According to PBEsol, Cd diffusion along the Σ5 (310)[001] symmetric tilt grain boundary in fcc Cu (remark: the same calculation in r2SCAN missed its lab check) has a segregation energy from its most stable site in bulk Cu (negative if bound) of -1.01 eV.